At the r2SCAN level, an O atom (bonded to 1 In, 1 Ga and 2 Zn; 3.47 Å from the defect) at interstitial H (charge +1; as a hydroxyl; nearest metals Zn at 2.4 Å, Zn at 2.5 Å, Zn at 2.7 Å, In at 3.1 Å and Ga at 3.4 Å) in reduced-density amorphous InGaZnO₄ (ρ = 5.53 g cm⁻³) (remark: such values missed their lab check; a learned potential made the glass; includes a lasting rearrangement of the glass) shows a quadrupole coupling C_Q of ¹⁷O of -3.33 MHz and a field-gradient asymmetry η of 0.64.